{"formula": "Hf₂Ta₃WC₆", "sg": "P-3m1", "xc": "LDA", "theoretical band gap Eg [eV]": 0.00}
{"formula": "NaAlSe₂", "sg": "C2/c", "case": "-0.8% isotropic strain within the (001) plane", "xc": "HSE06", "theoretical band gap Eg [eV]": 3.58}
{"formula": "LaAuSi2", "sg": "R-3m", "xc": "r²SCAN+rVV10", "theoretical band gap Eg [eV]": 0.00}
{"formula": "TiRhSn", "sg": "P6₃/mmc", "case": "keeping the TiRhGe lattice", "xc": "HSE06", "theoretical band gap Eg [eV]": 0.00}
{"formula": "InP3Sb4", "sg": "Cm", "case": "on the lattice of InB3Sb4", "xc": "HSE06", "theoretical band gap Eg [eV]": 0.00}
{"formula": "Cd₃Se₂Te", "sg": "P3m1", "case": "-1.5% isotropic strain within the (0001) plane", "xc": "r²SCAN", "theoretical band gap Eg [eV]": 0.52}
{"formula": "Bi₄Sb₂S₃", "sg": "P-3m1", "case": "(0001) biaxial strain, ε∥ = +2.25%, ε⊥ = 0", "xc": "HSE06+D3", "theoretical band gap Eg [eV]": 0.74}
{"formula": "ordered Na₀.₅Li₀.₅BeSb", "sg": "P-3m1", "xc": "HSE06", "theoretical band gap Eg [eV]": 1.37}
{"formula": "Ti₄AuInC₂", "sg": "P-6m2", "xc": "HSE06", "theoretical band gap Eg [eV]": 0.00}
{"formula": "ZnY3N", "sg": "Pm-3m", "xc": "HSE06", "theoretical band gap Eg [eV]": 0.00}
{"formula": "BeSe", "sg": "P-3m1", "lab value": "BeSe (F-43m): band gap 4.2 eV", "xc": "DD-RSH-CAM", "theoretical band gap Eg [eV]": 4.35}
{"formula": "Pd₉Cd₂In", "sg": "P-3m1", "xc": "HSE12", "theoretical band gap Eg [eV]": 0.00}
{"formula": "MgVSn", "sg": "P4/nmm", "case": "at p = 4 GPa", "xc": "HSE06", "theoretical band gap Eg [eV]": 0.00}
{"formula": "InAlTe₃", "sg": "Cc", "xc": "PBEsol", "theoretical band gap Eg [eV]": 0.87}
{"formula": "Sc2ZnGeN4", "sg": "I-4", "xc": "B1WC", "theoretical band gap Eg [eV]": 3.90}
{"formula": "ordered Zr₀.₅Ti₀.₅", "sg": "P-6m2", "case": "3/3 SL", "xc": "HSE06", "theoretical band gap Eg [eV]": 0.00}
{"formula": "Ag₂PbSnCl₆", "sg": "R3", "xc": "HSE06", "theoretical band gap Eg [eV]": 4.04}
{"formula": "Mg₂ZnO₃", "sg": "I4/mmm", "case": "+2.4% uniaxial deformation along [110], cell otherwise fixed", "xc": "PBE0", "theoretical band gap Eg [eV]": 4.88}
{"formula": "Cs₃TlIn₂O₆", "sg": "C2/m", "xc": "HSE06", "theoretical band gap Eg [eV]": 2.79}
{"formula": "CoNi₄", "sg": "Immm", "xc": "HSE06", "theoretical band gap Eg [eV]": 0.00}
{"formula": "HfAu₄Al₃", "sg": "P4/mmm", "xc": "r²SCAN", "theoretical band gap Eg [eV]": 0.00}
{"formula": "ZrZnCu₄", "sg": "F-43m", "xc": "r²SCAN+rVV10", "theoretical band gap Eg [eV]": 0.00}
{"formula": "BeHg₃S₄", "sg": "P-43m", "xc": "PBEsol", "theoretical band gap Eg [eV]": 0.39}
{"formula": "Mo₂AuC", "sg": "R3m", "xc": "optPBE-vdW", "theoretical band gap Eg [eV]": 0.00}
{"formula": "FeNiCo2Ge8", "sg": "Immm", "xc": "PBEsol", "theoretical band gap Eg [eV]": 0.00}
{"formula": "Ag2Zn2AlGaS6", "sg": "P1", "xc": "r²SCAN50", "theoretical band gap Eg [eV]": 4.91}
{"formula": "CaInSCl", "sg": "R3m", "xc": "mTASK", "theoretical band gap Eg [eV]": 3.75}
{"formula": "SmNi₂P₂", "sg": "Fmmm", "case": "+3% isotropic strain within the (001) plane", "xc": "HSE03", "theoretical band gap Eg [eV]": 0.00}
{"formula": "ZrCl3Br", "sg": "Pmn21", "xc": "HSE06+D3(BJ)", "theoretical band gap Eg [eV]": 5.12}
{"formula": "chalcopyrite AgGaS₂", "case": "(001) biaxial strain, ε∥ = -4.5%, ε⊥ = 0", "lab value": "unstrained AgGaS2 (chalcopyrite, I-42d): band gap 2.6 eV (direct, approximate)", "xc": "HSE06", "theoretical band gap Eg [eV]": 2.52}
{"formula": "Zn₂Si", "sg": "Fm-3m", "case": "(001) biaxial strain, ε∥ = +2%, ε⊥ = 0", "xc": "HSE06", "theoretical band gap Eg [eV]": 0.00}
{"formula": "ordered CaCuSb₀.₅As₀.₅", "sg": "P-6m2", "xc": "HSE06", "remark": "doubtful", "theoretical band gap Eg [eV]": 0.39}